DFT results

Q: What does scalar-relativistic PBE0 give for a two-atom system of uncharged Sn and Bi in free space (lowest electronic state found, relative to the separate atoms) (remark: not checked against measurements; lacks spin-orbit coupling, which matters here)?
A: The interaction energy (1.2 Å apart) is 150.3 eV, the interaction energy (1.3 Å apart) is 97.55 eV, the interaction energy (1.4 Å apart) is 63.73 eV, the interaction energy (1.5 Å apart) is 41.70 eV, the interaction energy (1.6 Å apart) is 27.10 eV and the interaction energy (1.8 Å apart) is 10.65 eV.

Task: estimate the scalar-relativistic r2SCAN result for a two-atom system of uncharged Si and Zr in free space (lowest electronic state found, relative to the separate atoms) (remark: not checked against measurements).
Answer: interaction energy (0.5 Å apart) 1110.6 eV, interaction energy (0.6 Å apart) 622.5 eV, interaction energy (0.7 Å apart) 380.5 eV and interaction energy (0.8 Å apart) 248.7 eV

Q: What does scalar-relativistic r2SCAN give for a homonuclear pair of neutral barium atoms in isolation (lowest electronic state found, relative to the separate atoms) (remark: not checked against measurements)?
A: The interaction energy (0.8 Å apart) is 808.6 eV, the interaction energy (0.9 Å apart) is 522.9 eV, the interaction energy (1 Å apart) is 350.4 eV, the interaction energy (1.1 Å apart) is 244.4 eV, the interaction energy (1.2 Å apart) is 175.1 eV and the interaction energy (1.3 Å apart) is 127.2 eV.

Task: estimate the scalar-relativistic MP2 result for a two-atom system of uncharged Cl and Zr in free space (lowest electronic state found, relative to the separate atoms) (remark: not checked against measurements).
Answer: interaction energy (1.4 Å apart) 20.69 eV, interaction energy (1.5 Å apart) 11.82 eV and interaction energy (1.6 Å apart) 5.862 eV

Task: estimate the scalar-relativistic r2SCAN result for a two-atom system of uncharged C and Ca in free space (lowest electronic state found, relative to the separate atoms) (remark: not checked against measurements).
Answer: interaction energy (1.4 Å apart) 2.350 eV, interaction energy (1.5 Å apart) 1.007 eV, interaction energy (1.6 Å apart) 0.138 eV, interaction energy (1.8 Å apart) -1.424 eV and interaction energy (2 Å apart) -2.443 eV

Q: What does scalar-relativistic LDA give for a two-atom system of uncharged B and Lu in free space (lowest electronic state found, relative to the separate atoms) (remark: not checked against measurements)?
A: The interaction energy (0.45 Å apart) is 757.8 eV, the interaction energy (0.5 Å apart) is 549.4 eV, the interaction energy (0.6 Å apart) is 306.5 eV, the interaction energy (0.7 Å apart) is 179.2 eV, the interaction energy (0.8 Å apart) is 105.8 eV and the interaction energy (0.9 Å apart) is 62.20 eV.

Task: estimate the scalar-relativistic LDA result for a two-atom system of uncharged Ca and Ru in free space (lowest electronic state found, relative to the separate atoms) (remark: not checked against measurements).
Answer: interaction energy (2 Å apart) -2.967 eV

Task: estimate the scalar-relativistic ωB97M-V result for an isolated pair of neutral Te and Tl atoms (lowest electronic state found, relative to the separate atoms) (remark: not checked against measurements).
Answer: interaction energy (0.9 Å apart) 575.8 eV, interaction energy (1 Å apart) 365.3 eV and interaction energy (1.1 Å apart) 233.0 eV

Task: estimate the scalar-relativistic LDA result for an isolated pair of neutral Ir and Pt atoms (lowest electronic state found, relative to the separate atoms) (remark: not checked against measurements; lacks spin-orbit coupling, which matters here).
Answer: interaction energy (1.1 Å apart) 190.3 eV, interaction energy (1.2 Å apart) 115.5 eV, interaction energy (1.3 Å apart) 69.71 eV, interaction energy (1.4 Å apart) 41.10 eV, interaction energy (1.5 Å apart) 22.93 eV and interaction energy (1.6 Å apart) 11.59 eV

Q: What does scalar-relativistic LDA give for a two-atom system of uncharged Ni and Sr in free space (lowest electronic state found, relative to the separate atoms) (remark: not checked against measurements)?
A: The interaction energy (0.6 Å apart) is 952.9 eV, the interaction energy (0.7 Å apart) is 534.1 eV, the interaction energy (0.8 Å apart) is 296.7 eV, the interaction energy (0.9 Å apart) is 171.0 eV, the interaction energy (1 Å apart) is 101.5 eV and the interaction energy (1.1 Å apart) is 60.98 eV.

Task: estimate the scalar-relativistic PBE0 result for a two-atom system of uncharged V and Cr in free space (lowest electronic state found, relative to the separate atoms) (remark: not checked against measurements).
Answer: interaction energy (0.5 Å apart) 1028.0 eV, interaction energy (0.6 Å apart) 525.9 eV, interaction energy (0.7 Å apart) 277.1 eV, interaction energy (0.8 Å apart) 151.3 eV, interaction energy (0.9 Å apart) 85.28 eV and interaction energy (1 Å apart) 48.20 eV

Task: estimate the scalar-relativistic MP2 result for a two-atom system of uncharged K and Re in free space (lowest electronic state found, relative to the separate atoms) (remark: not checked against measurements; lacks spin-orbit coupling, which matters here; less sure, as one determinant describes the pair poorly).
Answer: interaction energy (2.4 Å apart) 1.514 eV, interaction energy (2.6 Å apart) 1.059 eV and interaction energy (2.8 Å apart) 0.481 eV

Task: estimate the scalar-relativistic ωB97M-V result for a two-atom system of uncharged Li and Kr in free space (lowest electronic state found, relative to the separate atoms) (remark: not checked against measurements).
Answer: interaction energy (0.1 Å apart) 7567.5 eV, interaction energy (0.125 Å apart) 5254.7 eV, interaction energy (0.15 Å apart) 3806.9 eV, interaction energy (0.2 Å apart) 2182.7 eV, interaction energy (0.25 Å apart) 1378.1 eV and interaction energy (0.3 Å apart) 940.7 eV

Q: What does scalar-relativistic LDA give for a two-atom system of uncharged Xe and W in free space (lowest electronic state found, relative to the separate atoms) (remark: not checked against measurements; lacks spin-orbit coupling, which matters here)?
A: The interaction energy (1.2 Å apart) is 136.9 eV, the interaction energy (1.3 Å apart) is 92.50 eV, the interaction energy (1.4 Å apart) is 62.27 eV, the interaction energy (1.5 Å apart) is 41.95 eV, the interaction energy (1.6 Å apart) is 27.89 eV and the interaction energy (1.8 Å apart) is 12.06 eV.

Q: What does scalar-relativistic CCSD(T) give for a two-atom system of uncharged Be and Ti in free space (lowest electronic state found, relative to the separate atoms) (remark: not checked against measurements)?
A: The interaction energy (1.3 Å apart) is 6.225 eV, the interaction energy (1.4 Å apart) is 4.632 eV, the interaction energy (1.5 Å apart) is 3.513 eV, the interaction energy (1.6 Å apart) is 2.695 eV, the interaction energy (1.8 Å apart) is 1.517 eV and the interaction energy (2 Å apart) is 0.679 eV.

Task: estimate the scalar-relativistic CCSD(T) result for an isolated pair of neutral B and Ba atoms (lowest electronic state found, relative to the separate atoms) (remark: not checked against measurements).
Answer: interaction energy (1.6 Å apart) 5.397 eV, interaction energy (1.8 Å apart) 2.086 eV and interaction energy (2 Å apart) 0.487 eV

Q: What does scalar-relativistic Hartree-Fock give for an isolated pair of neutral Y and In atoms (lowest electronic state found, relative to the separate atoms) (remark: not checked against measurements)?
A: The interaction energy (2.2 Å apart) is 3.082 eV, the interaction energy (2.4 Å apart) is 1.155 eV and the interaction energy (2.6 Å apart) is 0.032 eV.

Q: What does scalar-relativistic ωB97M-V give for an isolated pair of neutral Be and Ca atoms (lowest electronic state found, relative to the separate atoms) (remark: not checked against measurements)?
A: The interaction energy (0.3 Å apart) is 854.9 eV, the interaction energy (0.35 Å apart) is 594.9 eV, the interaction energy (0.4 Å apart) is 427.9 eV, the interaction energy (0.45 Å apart) is 318.2 eV, the interaction energy (0.5 Å apart) is 244.2 eV and the interaction energy (0.6 Å apart) is 154.7 eV.

Q: What does scalar-relativistic PBE0 give for a two-atom system of uncharged Mg and Ta in free space (lowest electronic state found, relative to the separate atoms) (remark: not checked against measurements; lacks spin-orbit coupling, which matters here)?
A: The interaction energy (0.9 Å apart) is 161.6 eV, the interaction energy (1 Å apart) is 107.6 eV, the interaction energy (1.1 Å apart) is 71.23 eV, the interaction energy (1.2 Å apart) is 47.42 eV, the interaction energy (1.3 Å apart) is 32.08 eV and the interaction energy (1.4 Å apart) is 22.05 eV.

Q: What does scalar-relativistic CCSD(T) give for a two-atom system of uncharged He and Re in free space (lowest electronic state found, relative to the separate atoms) (remark: not checked against measurements; lacks spin-orbit coupling, which matters here)?
A: The interaction energy (0.6 Å apart) is 142.6 eV, the interaction energy (0.7 Å apart) is 84.20 eV, the interaction energy (0.8 Å apart) is 51.64 eV, the interaction energy (0.9 Å apart) is 32.39 eV, the interaction energy (1 Å apart) is 20.65 eV and the interaction energy (1.1 Å apart) is 13.32 eV.

Q: What does scalar-relativistic Hartree-Fock give for an isolated pair of neutral As and Br atoms (lowest electronic state found, relative to the separate atoms) (remark: not checked against measurements)?
A: The interaction energy (0.25 Å apart) is 11679.3 eV, the interaction energy (0.3 Å apart) is 7529.7 eV, the interaction energy (0.35 Å apart) is 5031.2 eV, the interaction energy (0.4 Å apart) is 3528.1 eV, the interaction energy (0.45 Å apart) is 2517.5 eV and the interaction energy (0.5 Å apart) is 1838.1 eV.

Task: estimate the scalar-relativistic CCSD(T) result for an isolated pair of neutral Cl and K atoms (lowest electronic state found, relative to the separate atoms) (remark: not checked against measurements).
Answer: interaction energy (0.15 Å apart) 11264.2 eV, interaction energy (0.2 Å apart) 6469.1 eV, interaction energy (0.25 Å apart) 4126.0 eV, interaction energy (0.3 Å apart) 2845.7 eV, interaction energy (0.35 Å apart) 1962.5 eV and interaction energy (0.4 Å apart) 1391.8 eV

Task: estimate the scalar-relativistic LDA result for a two-atom system of uncharged As and Se in free space (lowest electronic state found, relative to the separate atoms) (remark: not checked against measurements).
Answer: interaction energy (2 Å apart) -4.530 eV

Task: estimate the scalar-relativistic LDA result for a two-atom system of uncharged F and Mg in free space (lowest electronic state found, relative to the separate atoms) (remark: not checked against measurements; the basis may hold a barely bound electron too tightly).
Answer: interaction energy (0.125 Å apart) 5758.0 eV

Task: estimate the scalar-relativistic PBE0 result for an isolated pair of neutral Ca and Sn atoms (lowest electronic state found, relative to the separate atoms) (remark: not checked against measurements).
Answer: interaction energy (0.25 Å apart) 10314.3 eV, interaction energy (0.3 Å apart) 6788.1 eV, interaction energy (0.35 Å apart) 4576.5 eV, interaction energy (0.4 Å apart) 3213.5 eV, interaction energy (0.45 Å apart) 2332.2 eV and interaction energy (0.5 Å apart) 1743.2 eV

Task: estimate the scalar-relativistic MP2 result for a two-atom system of uncharged S and Pd in free space (lowest electronic state found, relative to the separate atoms) (remark: not checked against measurements).
Answer: interaction energy (2 Å apart) -2.821 eV

Task: estimate the scalar-relativistic PBE0 result for a two-atom system of uncharged B and Mn in free space (lowest electronic state found, relative to the separate atoms) (remark: not checked against measurements).
Answer: interaction energy (0.8 Å apart) 51.44 eV, interaction energy (0.9 Å apart) 29.59 eV, interaction energy (1 Å apart) 16.67 eV, interaction energy (1.1 Å apart) 9.206 eV, interaction energy (1.2 Å apart) 4.819 eV and interaction energy (1.3 Å apart) 2.231 eV

Task: estimate the scalar-relativistic PBE0 result for a two-atom system of uncharged Mg and Cr in free space (lowest electronic state found, relative to the separate atoms) (remark: not checked against measurements).
Answer: interaction energy (1.6 Å apart) 7.027 eV, interaction energy (1.8 Å apart) 3.599 eV, interaction energy (2 Å apart) 1.670 eV, interaction energy (2.2 Å apart) 0.587 eV, interaction energy (2.4 Å apart) 0.012 eV and interaction energy (2.6 Å apart) -0.262 eV

Task: estimate the scalar-relativistic ωB97M-V result for a two-atom system of uncharged Rb and Sr in free space (lowest electronic state found, relative to the separate atoms) (remark: not checked against measurements).
Answer: interaction energy (3.5 Å apart) 0.332 eV, interaction energy (3.75 Å apart) 0.106 eV and interaction energy (4 Å apart) -0.022 eV

Q: What does scalar-relativistic r2SCAN give for a two-atom system of uncharged N and Ar in free space (lowest electronic state found, relative to the separate atoms) (remark: not checked against measurements)?
A: The interaction energy (0.1 Å apart) is 9425.3 eV, the interaction energy (0.125 Å apart) is 6628.4 eV, the interaction energy (0.15 Å apart) is 4907.2 eV, the interaction energy (0.2 Å apart) is 2938.8 eV, the interaction energy (0.25 Å apart) is 1870.9 eV and the interaction energy (0.3 Å apart) is 1243.0 eV.

Q: What does scalar-relativistic MP2 give for a two-atom system of uncharged Mn and Zr in free space (lowest electronic state found, relative to the separate atoms) (remark: not checked against measurements; far from CCSD(T), as second order isn't enough)?
A: The interaction energy (1.2 Å apart) is 26.69 eV.

Q: What does scalar-relativistic Hartree-Fock give for a two-atom system of uncharged He and N in free space (lowest electronic state found, relative to the separate atoms) (remark: not checked against measurements)?
A: The interaction energy (0.6 Å apart) is 23.09 eV, the interaction energy (0.7 Å apart) is 13.73 eV, the interaction energy (0.8 Å apart) is 9.277 eV, the interaction energy (0.9 Å apart) is 7.135 eV, the interaction energy (1 Å apart) is 6.035 eV and the interaction energy (1.1 Å apart) is 5.387 eV.